Task: estimate the hybrid DFT (HSE06) result for wurtzite-derived Zn₃MoN₄.
Answer: calculated largest eigenvalue gap in the neighborhood of the Fermi level 3.398 eV and calculated energy gap between occupied and unoccupied states 3.398 eV

Task: estimate the PBEsol+U result for CaMg₂MnSe₄ (calcium magnesium manganese selenide) (space group Fmmm).
Answer: calculated largest eigenvalue gap in the neighborhood of the Fermi level 1.439 eV and calculated energy gap between occupied and unoccupied states 1.439 eV

Q: What does N12 give for a neutral vacancy on the indium sublattice (V_{In}) (site 2 of 2) in CsKIn₂I₄ (cesium potassium indium iodide) (space group P2/m) (32-atom simulation cell)?
A: The calculated largest eigenvalue gap in the neighborhood of the Fermi level is 2.243 eV and the calculated energy gap between occupied and unoccupied states is 0.000 eV.

Q: What does hybrid DFT (HSE06) give for phosphorus incorporated on the antimony sublattice (P_{Sb}) (site 4 of 6) in ordered In₀.₆₂₅Al₀.₃₇₅Sb (space group Amm2) (substitution level 1/16)?
A: The calculated largest eigenvalue gap in the neighborhood of the Fermi level is 0.875 eV and the calculated energy gap between occupied and unoccupied states is 0.875 eV.

Task: estimate the r²SCAN+D3(BJ) result for molybdenum incorporated on the silicon sublattice (Mo_{Si}) in SiS₂ (space group P2₁/c) (substitution level 1/12).
Answer: calculated largest eigenvalue gap in the neighborhood of the Fermi level 1.131 eV and calculated energy gap between occupied and unoccupied states 1.131 eV

Q: What does hybrid DFT (HSE06) give for a neutral vacancy on the oxygen sublattice (v_{O}) (site 2 of 2) in Ca₂VO₃ (calcium vanadium oxide) (space group Immm) (36-atom simulation cell)?
A: The calculated largest eigenvalue gap in the neighborhood of the Fermi level is 2.784 eV, the calculated energy gap between occupied and unoccupied states is 2.784 eV, the total magnetic moment per cell is 0.000 Bohr magnetons and the maximum site-projected spin moment is 2.431 Bohr magnetons.

Task: estimate the DD-r²SCANH result for bismuth incorporated on the germanium sublattice (Bi_{Ge}) in ZrGeO₄ (space group C2/c) (substitution level 1/4).
Answer: calculated largest eigenvalue gap in the neighborhood of the Fermi level 2.475 eV, calculated energy gap between occupied and unoccupied states 1.605 eV, total magnetic moment per cell 0.999 Bohr magnetons and maximum site-projected spin moment 0.191 Bohr magnetons

Task: estimate the hybrid DFT (HSE06) result for a neutral native antimony interstitial (Sbᵢ) in Hf₂ZrNi₄Sb₄ (hafnium zirconium nickel antimonide) (space group I4̄2m) (33-atom simulation cell).
Answer: calculated largest eigenvalue gap in the neighborhood of the Fermi level 0.586 eV and calculated energy gap between occupied and unoccupied states 0.000 eV

Task: estimate the HSE06+D3(BJ) result for a neutral lithium interstitial (Liᵢ) in ZrPtSe₄ (zirconium platinum selenide) (space group C2/m) (36-atom simulation cell).
Answer: calculated largest eigenvalue gap in the neighborhood of the Fermi level 0.809 eV and calculated energy gap between occupied and unoccupied states 0.000 eV

Task: estimate the DD-r²SCANH result for inverse spinel MgIn₂O₄ (space group Imma).
Answer: calculated largest eigenvalue gap in the neighborhood of the Fermi level 4.047 eV and calculated energy gap between occupied and unoccupied states 4.047 eV

Task: estimate the DFT (PBEsol) result for a neutral O vacancy (next to 3 Cd and 1 Sn) in Cd4SnGeO8 (space group C2/m) (28-atom cell).
Answer: calculated largest eigenvalue gap in the neighborhood of the Fermi level 0.209 eV and calculated energy gap between occupied and unoccupied states 0.209 eV

Task: estimate the DD-RSH-CAM result for indium incorporated on the boron sublattice (In_{B}) in low-pressure Mg₃BN₃ (substitution level 1/8).
Answer: calculated largest eigenvalue gap in the neighborhood of the Fermi level 3.369 eV and calculated energy gap between occupied and unoccupied states 3.369 eV